DFT results

| formula | space group | system | method | remark | result |
|---|---|---|---|---|---|
| Si–H bond cleavage in Si(OH)F2-H by OH⁻ in aqueous solution | - | extra explicit waters: 3, etchant: 1 M, mechanism: associative | DLPNO-CCSD(T)/CBS//B3LYP-D4 plus ωB97M-V/SMD solvation | this method missed its lab check | Gibbs free energy of the reactant complex relative to the separated reactants at 25 °C -38.7 kJ mol⁻¹; ΔG(separated reactants → TS1) for Si-O formation with 2 H transfers at 25 °C 23.3 kJ mol⁻¹; G(first intermediate, adduct) − G(separated reactants) at 25 °C -52.9 kJ mol⁻¹; G(TS2) − G(separated reactants) for the Si–H bond-breaking step at 25 °C 27.8 kJ mol⁻¹; free energy of intermediate 2, with the bond cleaved and a new group on the centre, relative to the isolated reactants at 25 °C 12.7 kJ mol⁻¹; free energy of the third transition state (2 hydrogen transfers) relative to the isolated reactants at 25 °C 19.6 kJ mol⁻¹ |
| alpha-quartz SiO2 | - | pair made of a substitutional C impurity at the Si site and a Cu interstitial defect, charge +2, spin 1/2, about C1 symmetry, nucleus: O with 2 Si at 1.67 to 1.68 Å and 1 Cu at 1.94 Å, 1.94 Å from the atom with the most spin | DD-PBE0 on HSE06 geometries | - | ¹⁷O hyperfine coupling (A_xx + A_yy + A_zz)/3 -18.2 MHz; anisotropic ¹⁷O hyperfine coupling constant b (A∥ = a + 2b) -4.28 MHz; ¹⁷O C_Q 5.08 MHz; net spin within the atom's Voronoi cell 0.017 electrons |
| bare TiN(100) | - | reaction [C6H5N]H* + HfCl4 → [C6H5N]HfCl3* + HCl at a full inhibitor layer of aniline (bound by aniline → C6H6N* + ½ H2; 4.5 per nm²), less one molecule per cell,, 1.78 nm² cell | rev-vdW-DF2//r2SCAN+rVV10 | not checked against measurements; from a constrained structure, not a true saddle; the products lie above the transition state | saddle-point energy relative to the isolated reactants 0.76 eV |
| ordered Hf0.5Zr0.5O2 | Pc, #7 | substitutional Fe impurity at the Hf site, polar orthorhombic phase, Hf and Zr in alternate (001) planes, charge +2, spin 2, about C1 symmetry, nucleus: O with 1 Fe at 1.88 Å, 1 Hf at 2.16 Å and 1 Zr at 2.33 Å, 1.88 Å from the atom with the most spin | r2SCAN on HSE06 geometries | a lower, rearranged state exists; the ground state is unsure; in a test radical the isotropic part was over 25% off the all-electron value | ¹⁷O hyperfine coupling (A_xx + A_yy + A_zz)/3 -19.8 MHz; anisotropic ¹⁷O hyperfine coupling constant b (A∥ = a + 2b) -18.3 MHz |